Simulation summary

* CaLaRu2Sn2 [P4mm]: HSE12s mean atomic volume 24.3 Å³/atom
* AgCu2Ir [No. 25]: PET-OMAD-S (machine-learned potential) mean atomic volume 13.5 Å³/atom
* Zr5Nb3 [P4/mmm]: r2SCAN+D3(BJ)-ATM mean atomic volume 20.8 Å³/atom
* CuPPtSe2 [No. 36]: DFT-PBEsol mean atomic volume 18.1 Å³/atom
* Mo2TaTi [No. 225]: PET-OMAD-S (machine-learned potential) mean atomic volume 15.8 Å³/atom
* BeBiLi [No. 186]: PET-OMAD-S+D3(BJ) (machine-learned potential) mean atomic volume 17.1 Å³/atom
* CNNbV [No. 109]: SevenNet-l3i5 (machine-learned potential) mean atomic volume 10.2 Å³/atom
* In4AlN5 [Imm2], +1.2% uniaxial strain along [010]: GFN1-xTB (tight binding) mean atomic volume 16.3 Å³/atom